DFT results

At the HSE06 on r2SCAN geometries level, an O atom (bonded to 2 In and 1 Ga; 3.19 Å from the defect) at interstitial H (charge +1; as a hydroxyl; nearest metals Ga at 2.5 Å, Zn at 2.5 Å, Zn at 2.9 Å, In at 3.1 Å and In at 3.4 Å) in low-density amorphous structure of InGaZnO4 at 5.24 grams per cubic centimetre (remark: such values missed their lab check; a learned potential made the glass) shows a C_Q(¹⁷O) of 4.98 MHz.